| Crystal | Case | Functional | Remark | Overall reaction energy per atom removed [eV] |
|---|---|---|---|---|
| HfF$_{4}$(100) with a single HfF$_{4}$ unit added | reaction Hf* + 4 F* + 2 HI(g) → HfF2I2(g) + 2 HF(g) at the added Hf atom (originally bonded to 6 F), cell area 1.52 nm² | RPBE//r2SCAN+rVV10 | r2SCAN+rVV10 missed its lab check on which materials etch | 0.59 |
| fluorine-terminated rutile SnO$_{2}$(110) at 9.3 F nm⁻² | reaction Sn* + 4 F* + 4 CF3COOH(g) → Sn vacancy + Sn(CF3COO)4(g) + 4 HF(g) at a top Sn atom (originally bonded to 5 O and 1 F), cell area 1.29 nm² | RPBE//r2SCAN+rVV10 | r2SCAN+rVV10 missed its lab check on which materials etch; sensitive to the slab's thickness | 3.27 |
| sixfold-coordinated site on the α-AlF$_{3}$ (01$\bar{1}$2) surface | reaction Al* + 3 F* + NH3(g) → Al vacancy + AlF3(NH3)(g) at a top Al atom (originally bonded to 6 F), cell area 1.92 nm² | RPBE//r2SCAN+rVV10 | not checked against measurements | 1.83 |
| amorphous-phase ZrF$_{4}$ | reaction Zr* + 4 F* + 4 CH4(g) → Zr vacancy + Zr(CH3)4(g) + 4 HF(g) at a top Zr atom (originally bonded to 6 F), cell area 1.39 nm² | rev-vdW-DF2//r2SCAN+rVV10 | r2SCAN+rVV10 missed its lab check on which materials etch; one site of one small amorphous model | 12.21 |
| GaF$_{3}$(01$\bar{1}$2) surface at its five-coordinated site | reaction Ga* + 3 F* + DME(g) → Ga vacancy + GaF3(DME)(g) (DME = 1,2-dimethoxyethane) at a top Ga atom (originally bonded to 5 F), cell area 2.01 nm² | rev-vdW-DF2//r2SCAN+rVV10 | not checked against measurements | 2.45 |